Simulation summary

LiCd2GaSe4 [I-42m] | PBEsol+U | CBM effective mass: 0.13 m_0
C3Ca2 [Pnnm] | GLLB-SC (remark: doubtful) | CBM effective mass: 0.73 m_0
MgPbP2 [I-42d] | r2SCAN+D3(BJ) | CBM effective mass: 0.11 m_0
AgBi3Br2O4 [Amm2] | vdW-DF3-opt1 | CBM effective mass: 0.40 m_0
ordered Ba0.5Sr0.5WO4 [I-4m2] | r²SCAN | CBM effective mass: 1.07 m_0
ordered In0.2Ga0.8As0.2Sb0.8 [Imm2] | r²SCAN | CBM effective mass: 0.02 m_0
ordered K0.5Rb1.5Al2As2O [P1] | HSE06 | CBM effective mass: 0.23 m_0
La2Yb2Se5S [Cm] | PBEsol | CBM effective mass: 0.55 m_0
Hg2In3Li3S2Se6 [P1] | PBEsol | CBM effective mass: 0.14 m_0
ordered In0.5Ga0.5S0.5Te0.5 [R3m], 2D form, 3 monolayers | LDA | CBM effective mass: 0.16 m_0
CaN2Sn [R-3m] | HSE06 | CBM effective mass: 0.20 m_0
Na3Ba3SbBi2 [P-62m] | WC | CBM effective mass: 0.10 m_0
PdS6Ti2 [P-1] | optB88-vdW | CBM effective mass: 0.31 m_0
AlAs6In5 [R3] | r²SCAN | CBM effective mass: 0.04 m_0
MgPbSSe [P2/m] | PBEsol | CBM effective mass: 0.27 m_0
ordered Hf0.25Zr0.25Ti0.5S2 [C2/m] | r2SCAN+D3(BJ) (remark: doubtful) | CBM effective mass: 0.61 m_0
Al3In2N7Sc2 [Cm] | TPSS | CBM effective mass: 0.82 m_0
HfS3Se3TiZr [R3] | r2SCAN+D3(BJ) | CBM effective mass: 0.66 m_0
ordered Y2Si0.75Ge1.25O7 [P1] | r²SCAN (remark: doubtful: the cell isn't fully relaxed) | CBM effective mass: 0.53 m_0
AlF6NaTl2 [Fm-3m] | r²SCAN | CBM effective mass: 0.47 m_0
ordered Cs0.5Rb0.5InO [Cm] | optB86b-vdW | CBM effective mass: 0.47 m_0
HfSnS4 [C2/c], sheet, 2 layers | r2SCAN+D3(BJ) | CBM effective mass: 0.45 m_0
I2KTl [C2/m] | TPSS | CBM effective mass: 0.44 m_0
ordered CoSeBr0.5Cl0.5 [P-1] | rVV10 (remark: doubtful: it relaxed to a cell whose proportions differ from the given one's by over 8%) | CBM effective mass: 0.63 m_0